Calculated properties

formula	symmetry	functional	result
triclinic C16H12Cl2HgN4O2	P-1	r2SCAN+rVV10	hole mass (along a) 2.1 m_e; hole mass (at 4° from the normal to the ac plane) 14 m_e
orthorhombic MoRh5Pt6	Immm	r2SCAN	resistivity times mean free path along worst axis 9.89 ×10⁻¹⁶ Ω m²